Computed values

When RhAsTe(010) in Pca21 (thickness t = 12.3 Å) is calculated with HSE06, the calculated smallest direct gap is 0.985 eV.

We ran r²SCAN+D3(BJ) on Nb4Se3S5 in Cm and found that its formation energy is -1.1 eV per atom.

When Zr2AlN(11-20) in R-3m (thickness t = 4.8 Å) is calculated with optPBE-vdW, the work function is 3.6 eV.

When P substituting for Te (site 3 of 3) in MgTe in R3m (1 in 12) is calculated with r2SCAN, the lattice constant a is 4.520 Å, the lattice constant c is 33.56 Å, the mean distance from the doped site to its 4 nearest neighbours is 2.539 Å and the change in volume per atom is -2.412 %.

When a vanadium-for-molybdenum substitution in MoN in P3m1 (1 in every 18 substituted) is calculated with PBEsol, the density of states within about 0.4 eV of the Fermi level is 0.533 states/eV per atom.

We ran HSE06 on Mg substituting for Nb (12-fold site) in Nb3B2 in P4/mbm (1 in 18) and found that its substitution energy is 1.7 eV.

When Mn substituting for Mo (next to 6 Al and 8 Mo) in Mo4Al3 in I4/mmm (1 in 20) is calculated with r2SCAN, the lattice constant a is 3.211 Å, the lattice constant c is 20.55 Å, the mean distance from the doped site to its 14 nearest neighbours is 2.846 Å and the change in volume per atom is -1.096 %.

We ran HSE06 on Na2CrF4 in P21/c and found that its calculated band gap is 3.6 eV.

When spinel ZnGa2O4 in Fd-3m is calculated with LDA, the calculated widest gap near the Fermi level is 2.568 eV and the calculated gap between filled and empty levels is 2.568 eV.

We ran HSE06 on NaIrS2(10-10) in P-3m1 (thickness t = 15.7 Å) and found that its calculated band gap is 1.2 eV.

When CuAu3Ag2In4Sn2 in Fmm2 is calculated with PBEsol, the formation energy is -0.1 eV per atom.

We ran PBEsol on Ni5Ge(010) in Cmmm (thickness t = 10.4 Å) and found that its magnetic moment is 0.2 μB per atom.

When a neutral Pd-on-Ni antisite (site 2 of 2) in PdNi3B2 in Fmm2 (36-atom cell) is calculated with r2SCAN, the mean outward shift of the defect site's first shell of neighbours is 0.109 Å and the largest shift of a host atom is 0.131 Å.

When V5Co(010) in Cmmm (thickness t = 12.2 Å) is calculated with LDA (remark: doubtful: it includes the strain energy of another functional's geometry), the surface energy is 3.4 J/m².

When BaIrPtGa2(100) in P4/nmm (thickness t = 6.6 Å) is calculated with PET-OMat-S (machine-learned potential), the surface energy is 0.9 J/m².

When GaAl2In3P3Sb3 in Pmm2 is calculated with r2SCAN, the bulk modulus is 61 GPa.

We ran HSE06 on Hf5C4N(001) in I4/m (thickness t = 6.9 Å) and found that its calculated band gap is 0.0 eV.

When MgZn3SSe3(11-20) in P3m1 (thickness t = 7.9 Å) is calculated with PBEsol, the ionization energy is 6.0 eV.

We ran MACE-MPA-0+D3(BJ) (machine-learned potential) on SiO2 in P6222 and found that its formation energy is -3.0 eV per atom. Measurements on SiO2 (phase not stated) find a formation enthalpy of -910.9 kJ/mol (298 K).

When Sr2Pd2Bi3(100) in C2/m (thickness t = 5.3 Å) is calculated with r²SCAN+SOC (remark: doubtful), the work function is 2.6 eV.

We ran HSE06 on YIr3Al2 in P6/mmm and found that its calculated band gap is 0.0 eV.

We ran r2SCAN on a selenium-for-tellurium substitution in La5Co2Te in Fmmm (1 in every 4 substituted) and found that its substitution energy is -0.3 eV.

We ran r2SCAN on Zr2BN(001) in Cmcm (thickness t = 8.0 Å) and found that its work function is 3.2 eV.

We ran HSE06 on a neutral F interstitial in Pb2Cd2S3Te in P1 (32-atom cell) and found that its calculated widest gap near the Fermi level is 1.287 eV and its calculated gap between filled and empty levels is 0.000 eV.